Computed values

Si₃Ge (P-4m2) with a substitutional Pb concentration of 3.8×10²⁰/cm³ (1.04% of Si lattice sites), ordered-alloy crystal, periodically repeated neutral dopant, C2v site next to 2 Si and 2 Ge, fixed undoped r2SCAN cell, no spin–orbit coupling | r2SCAN (remark: the same calculation in HSE06 missed its lab check; another form is close in energy, and other methods may prefer it) | calculated doping-induced band gap change between the host-like band edges -0.033 eV
an O vacancy with 2 Al in place of 2 Hf beside it near the interface of monoclinic HfO2(001) on amorphous SiO2, 0.2 Å into the monoclinic HfO2 from interface 1 | r2SCAN (remark: one site in one model; includes a wider rearrangement of the stack; the same calculation in HSE06 missed its lab check) | ε(-1/-2) − E_VBM (monoclinic HfO₂) 3.62 eV
cubic indium oxide, Mo_{In}–v_{In} pair, In sites: CN = 6 to O, d_avg = 2.18 Å, and CN = 6 to O, d_avg = 2.19 Å, M = 1 μB (q = +1), 0 μB (q = 0) | HISS (remark: one charge is never the lowest (negative U); the host also self-traps holes; such barriers missed their lab check, and real ones can be far lower) | activation barrier for capture of a hole at charge 0, Marcus model 0.02 eV
As DB (AsGaIn back-bonded) near Al₂O₃/In₀.₅Ga₀.₅As(001) with As termination, 1.3 Å into the In0.5Ga0.5As from interface 1, the upper As-terminated (001) face of In0.5Ga0.5As against Al2O3, total charge 0, reaction: among the atoms of As-H + HCl, a step that breaks As-H and As-H and forms H-H | r2SCAN (remark: one path at one site in one model; a more direct path may be much lower; not checked against measurements) | energy at the top of the reaction barrier, taking the isolated uncharged passivated site plus HCl in vacuum as zero 0.97 eV
Co(CH₂CHCH₂)(CO)₃* → Co(CH₂CHCH)(CO)₃* + H* on Co-precovered Co/Si-terminated CoSi(100) (20.5 Co/nm²), cell cross-section 1.56 nm^2 | harmonic transition-state theory on r²SCAN+rVV10//rev-vdW-DF2 (remark: the same calculation in rev-vdW-DF2 missed its lab check on clean surfaces' barriers; the energy of spin polarization is rev-vdW-DF2's; an adsorbed state may be short-lived; it may split as it lands; DFT didn't follow the whole path; the slab's lower magnetic state isn't used; may be too fast, as any rise to the separated fragments isn't counted) | log10 k_fwd (s⁻¹) at 200 °C 5.3 | log10 k_fwd (s⁻¹) at 300 °C 6.7 | log10 k_fwd (s⁻¹) at 400 °C 7.7
Al substituting for W at the (112)[1-10] symmetric tilt grain boundary in C11b WSi2, one solute atom per 0.82 nm² | PBEsol (remark: not checked against measurements) | minimum segregation energy over all sites, relative to a substitutional site in bulk WSi₂ (negative if bound) -1.33 eV
gas-phase reaction SiMe3(Me-amd) → SiMe3 + Me-amd, Me-amd: N,N'-dimethylacetamidinato | a collision-limit estimate on CCSD(T)//PBE0-D3(BJ) (remark: not checked against measurements; the program warned about an electronic state) | log10 k∞ (s⁻¹), upper bound, 200 °C -24.2 | log10 k∞ (s⁻¹), upper bound, 300 °C -16.5 | log10 k∞ (s⁻¹), upper bound, 400 °C -11.0
Ge(100)-(2×1), with one H on each dimer atom, In atom (in C2H6In; bonded to 2 C, and to Ge of the surface) of reacted InMe3 (split into C2H6In (on Ge) and CH3 (on Ge)), coverage 0.78 per nm² | r²SCAN ΔSCF on r²SCAN+rVV10 geometries (remark: not checked against measurements; other products may be lower) | In 3d5/2 core-level shift vs. In bonded to 3 C in gas-phase TMIn -1.19 eV | ΔEIS(In 3d5/2) relative to In bonded to 3 C in gaseous InMe3 0.86 eV | final-state (screening) contribution to the In 3d5/2 core-level shift relative to In bonded to 3 C in gaseous InMe3 -2.05 eV
reaction Ni(dmap)2* → Ni(dmap)* + dmap* on Ni/Si-terminated NiSi(111) precovered with 3.9 I per nm², 1.54 nm² cell, dmap: 1-dimethylamino-2-propoxide | RPBE//rev-vdW-DF2 (remark: any barrier to entering the layer is left out) | energy of the activated complex relative to the reactant in the gas phase -0.76 eV
near-interface V_Ge in a SiO₂/Si₀.₅Ge₀.₅(001) stack (Si₀.₅Ge₀.₅ strained to the Si lattice), distance into Si₀.₅Ge₀.₅ from interface 2: 6.2 Å, first coordination shell of 2 Ge and 2 Si | TASK (remark: one site in one model; shallow levels aren't counted) | energetically favoured charge state with EF at the top of the Si₀.₅Ge₀.₅ valence band 0.00 e | stable charge state for the Fermi level at the Si₀.₅Ge₀.₅ conduction band minimum -2 e
θ-alumina, Hf_{Al} center, charge 0, spin 1/2, on the Al site with 6 O at a mean 1.93 Å, about Cs symmetry, nucleus: Al with 6 O at 1.84 to 2.00 Å, 4.39 Å from the atom with the most spin | DD-PBE0 on HSE06 geometries (remark: the isotropic part lacks core polarization) | isotropic hyperfine parameter a for ²⁷Al 29.0 MHz | ²⁷Al dipolar hyperfine coupling b (A∥ = a_iso + 2b) 1.40 MHz
breaking of the Si–H bond in SiH₂(OH)-H by aqueous OH⁻, 1 M etchant, 3 more waters treated explicitly, associative channel | ωB97M-V/C-PCM//B3LYP-D4 (remark: this method missed its lab check) | G(product complex) − G(separated reactants) at 25 °C -94.2 kJ/mol
adsorbate-free Ir(111), gain peak (mostly the antisymmetric C-H stretch of CH3 bonded to Ga) in the infrared difference spectrum (after less before, reacting groups only, field normal to the surface, 20 cm-1 line width) of the step GaMe3 → GaMe2* + Me*, supercell cross-section 1.0 nm² | r²SCAN+rVV10 (remark: such values missed their lab check in r2SCAN+rVV10; the product may have lower forms) | harmonic frequency 3115 1/cm
amorphous In-Zn oxide (In:Zn = 2:1), In atom (bonded to 5 O; to 6 O without the defect; 2.20 Å from the defect) at an O vacancy (charge 0; the missing O was bonded to 3 In and 1 Zn; nearest metals In at 1.7 Å, In at 2.2 Å, Zn at 2.3 Å, In at 2.7 Å and Zn at 3.4 Å) | r2SCAN (remark: such values missed their lab check, which had only other elements; a learned potential made the glass; it may ionize in a larger cell) | ¹¹⁵In C_Q 171 MHz | EFG asymmetry parameter η 0.62
a-In-Zn-O (cation ratio In:Zn = 1:1), Zn atom (bonded to 4 O; 2.89 Å from the defect) at an O vacancy (charge 0; the missing O was bonded to 1 In and 3 Zn; nearest metals In at 1.5 Å, Zn at 1.9 Å, Zn at 2.2 Å, Zn at 2.9 Å and Zn at 3.3 Å) | LAK on r²SCAN geometries (remark: such values missed their lab check; a learned potential made the glass) | C_Q (e²qQ/h) of ⁶⁷Zn 48.7 MHz
a Ga vacancy near the interface of SiO2 on the polar faces of GaN, 0.6 Å into the GaN from interface 1, the Ga face, (0001), of GaN against SiO2, at a site bonded to 3 N + 1 O, Fermi level at the VBM of GaN, against α-Ga | r2SCAN (remark: one site in one model; includes a wider rearrangement of the stack; the carrier is trapped on other atoms nearby; not checked against measurements) | defect formation energy E_f for q = +2 3.64 eV | defect formation energy E_f for q = 0 7.17 eV
tungsten (space group Pm-3n), Znᵢ center | PBEsol on r²SCAN geometries (remark: not checked against measurements) | E_sol(Zn) vs. bulk Zn 6.64 eV
aqueous HO₂⁻ etch step that breaks the Al-O bond of the Al₂O₃ model cluster Al(OH)₂(H₂O)-OAl(OH)₂(H₂O) but not the etchant's O-O bond, with 3 extra explicit water molecules and 1 M etchant, route where the new group first attaches to the metal | LC-ωPBE-D3(BJ)/SMD//B3LYP-D4 (remark: this method missed its lab check; includes the metal's uptake of water; the metal may hold too few waters; forms with a further bridge, which can be much lower, were left out) | ΔG(TS4) vs. separated reactants (Al–O cleavage, 25 °C) -11.6 kJ/mol | G(product complex) − G(separated reactants) at 25 °C -33.8 kJ/mol
N₃Nb₄ (space group I4/mmm), Os diffusion via vacancies, occupying the Nb lattice site, associated with a missing Nb atom | PBEsol on r²SCAN geometries (remark: the same calculation in r2SCAN missed its lab check) | extrinsic diffusion activation energy (fixed vacancy concentration) 3.08 eV
gaseous Ta(NEt)I3, name: (ethylimido)triiodotantalum | CCSD(T)//ωB97X-D3(BJ) (remark: not checked against measurements; probably a little low, as the bonds to iodine come out too short) | VEA 1.25 eV | anion vertical electron detachment energy (VEDE) 1.78 eV
single Sb adatom at a close-packed step of fcc Co(100) | r²SCAN+rVV10 (remark: not checked against measurements) | adsorption energy at the step foot, relative to the free atom (negative = bound) -4.688 eV
beta-silicon nitride, Nb_{Si} center, charge 0, spin 1/2, about Cs symmetry, nucleus: Si with 4 N at 1.69 to 1.74 Å, 3.03 Å from the atom with the most spin, mean of 2 alike | HSE06 (remark: the isotropic part lacks core polarization) | ²⁹Si isotropic hyperfine coupling constant -33.9 MHz | anisotropic ²⁹Si hyperfine constant b (A∥ = a + 2b) -2.27 MHz
fluorinated β-Ga₂O₃ (010) surface with an F coverage of 11.6 nm⁻², ligand transfer F* + PCl3 → Cl* + PFCl2, which hands Cl to a top Ga atom (originally bonded to 3 F and 2 O), 1.37 nm^2 surface supercell | r²SCAN+rVV10 (remark: the surface is metastable, as it has a lower form) | zero-point correction to the activation barrier from the adsorbed state 0.00 eV | ΔZPE of the transition state relative to the separated reactants 0.02 eV | ZPE contribution to the adsorption energy of the unreacted adsorbed state 0.02 eV | zero-point energy correction to the reaction energy, from separated reactants to separated products 0.01 eV
(benzene)(1,3-cyclohexadiene)ruthenium adsorbed on Ru(0001), with a quarter layer of O in hcp hollows (2×2), coverage 0.99 per nm², reacted: split into RuC6H8 (on O and Ru) and C6H6 (unbound), 6 Ru-C bonds opened | rev-vdW-DF2 (remark: not checked against measurements; other products may be lower) | reactive adsorption energy relative to the gas-phase molecule (negative = exothermic) -1.93 eV